Computed values

We ran r2SCAN+rVV10 on the etch step (*Ge)(*GeH)Ge(OH)2 + H2O(g) + H2O(g) → (*Ge)Ge(OH)3 + *GeH2 + H2O(g) (H2O breaking the Ge-Ge chain bond, with a second H2O as the proton's relay; once the site has reacted with 1 H2O) on Ge(110):H (1 H per top Ge) (1.36 nm² surface cell) (remark: its k-points omit Γ, so the gap may be too wide) and found that its vacuum-referenced highest occupied eigenvalue of the slab prior to the step is -5.01 eV, its E_LUMO (slab, before reaction, vs. vacuum) is -2.98 eV, its vacuum-aligned highest occupied level of the product slab, free of gaseous products is -5.02 eV and its E_LUMO − E_vac of the slab (after the step, any gaseous product desorbed) is -3.47 eV.

We ran r2SCAN ΔSCF on a Ti atom (bonded to 5 N at 2.03 to 2.12 Å; 2.2 Å from the defect's centre; 2.1 Å into the electrode from the electrode's other outer plane) at an N vacancy (4.2 Å into the electrode from the electrode's outer plane) in a stack of TiN(001)/amorphous HfO2/TiN(001) (remark: atoms' shifts narrowly missed their lab check; one small model of the interface; the stack has a lower, rebuilt form) and found that its Ti 2p3/2 CEBE (zero at E_F, scale calibrated to one measured line) is 454.80 eV and its E_B(Ti 2p) − mean E_B(Ti 2p, defect-free electrode interior) is -0.38 eV.

We ran optB86b-vdW on r2SCAN geometries on Rh on O's site in IrO2 (P42/mnm) (rich limits set by the pure elements or spontaneous vacancies, ignoring other compounds) (remark: not checked against measurements) and found that its dissolution energy of Rh from bulk Rh (Ir-rich) is 4.98 eV and its dissolution energy of Rh from bulk Rh (O-rich) is 6.40 eV.

We ran r2SCAN+rVV10//rev-vdW-DF2 on the reaction 3/2 Mo2N(s) + MoOCl4(g) → 2 MoCl2(s) + 1/2 MoO2(s) + 3/2 MoN(s) (remark: this method missed its lab check, putting depositions too far uphill) and found that its E_elec(products) − E_elec(reactants) is -3.51 eV, its Δ_rG at 200 °C, p_i = 1 bar for every gas is -2.23 eV, its Δ_rG at 300 °C, p_i = 1 bar for every gas is -1.98 eV and its Δ_rG at 400 °C, p_i = 1 bar for every gas is -1.73 eV.

When a W atom (bonded to 1 C at 1.92 Å, 2 O at 2.00 to 2.15 Å and 5 W at 2.71 to 3.40 Å; bonded to the added C; 0.3 Å outside the electrode's outer plane that the polarization points towards) at C on O's site (in the electrode's outer plane that the polarization points towards) in a stack of W(001)/o-Hf0.5Zr0.5O2/W(001) capacitor with an excess of 6.0 O/nm² is calculated with r2SCAN ΔSCF (remark: atoms' shifts narrowly missed their lab check; one small model of the interface; the stack has a lower, rebuilt form; atoms move off their sites), the W 4f7/2 CEBE (zero at E_F, scale calibrated to one measured line) is 31.57 eV and the E_B(W 4f) − mean E_B(W 4f, defect-free electrode interior) is 0.59 eV.

We ran r2SCAN molecular dynamics on one impact of a neutral 50 eV Ar atom on Cl-covered monoclinic HfO2(-111) with 2.3 terminal (on-top) and 6.9 bridging Cl per nm² (normal incidence, impact parameters 0.48 Å to Cl (1.1 Å above the surface) and 1.72 Å to Hf (0.6 Å below), slab at 0 K, depth measured from the topmost host atom, positive inward) (remark: one trajectory, not a mean) and found that its E_kin of the projectile at 39.7 fs is 5.33 eV, its E_kin of the projectile at 92.7 fs is 0.89 eV, its E_kin of the projectile at 131.1 fs is 2.58 eV, its E_kin of the projectile at 165.2 fs is 2.91 eV and its E_kin of the projectile at 201.2 fs is 3.03 eV.

When layered hexagonal GaN (layers constrained to be planar) doped with 18.8% Mg on the cation sublattice and charge-compensated by 6.25% vacancies on the N sublattice (unstressed, disorder represented by a single Ga39Mg9N45 quasirandom cell) is calculated with r2SCAN+rVV10 (remark: not checked against measurements), the a lattice parameter is 3.377 Å and the c is 4.546 Å.

We ran PBEsol on r2SCAN geometries on Si substituting for Ni in amorphous Ni50Zr50 (averaged over sites) (remark: not checked against measurements; a learned potential made the glass; only 2 sites gave a value) and found that its substitution energy relative to bulk Si and bulk Ni is -0.75 eV.

When the H interstitial near the amorphous HfO2/monolayer WS2 interface (depth 0.4 Å in 1L-WS2 (from interface 2), 1 O neighbours at q = +1, 1 Hf neighbours at q = -1) is calculated with TASK (remark: one site in one model; a metastable level in HSE06; the same calculation in HSE06 missed its lab check), the trap level E_t(0/-1) measured from E_V of the WS2 monolayer is 0.99 eV.

When an N atom (in C8H24N4O3Ta; bonded to 2 C and Ta; accepting an H bond from O; N-C 1.46 Å, N-Ta 1.99 Å) of the adsorbed product of the step O-Ta(NMe2)4* + O3 → O-Ta(NMe2)3(NMeCH2-OOOH)* (earlier: Ta(NMe2)5 binds at O-H and loses NMe2 as HNMe2) on hydroxylated α-cristobalite SiO2(101) (single silanols, 4.9 OH/nm²) (at a coverage of 0.61/nm²) is calculated with r2SCAN ΔSCF on r2SCAN+rVV10 geometries (remark: its lab check passed, but had no case like this; the product may have lower forms), the N 1s binding energy (referenced to the vacuum level of the adsorbate-free surface, calibrated to one measured line) is 404.10 eV.

We ran ωB97M-V/SMD//B3LYP-D4 on the second transition state in the aqueous oxidation of the Si-H bond of Si-H on the dimer of a nine-atom cage cut from Si(100) and capped with H (a cluster model of silicon) by ClO⁻ (3 further explicit waters, etchant at 1 mol/L, multistep oxidation; at this point: H-O forms, Si-H breaks and O-Cl breaks) and found that its Si–H(leaving group) Wiberg bond index is 0.64, its intrinsic atomic orbital (IAO) charge on the Si center is 0.41 e and its leaving-hydrogen IAO charge is -0.09 e.

We ran RPBE//r2SCAN+rVV10 on the removal of one surface atom as WO2Cl2(g) on initially clean monoclinic WO3(001) with 2.8 O per nm² each replaced by 2 Cl (1.08 nm² surface cell) (remark: not checked against measurements; an upper bound) and found that its energy required for removal at the least strongly held site found, any ligands being taken from the surface is 0.31 eV.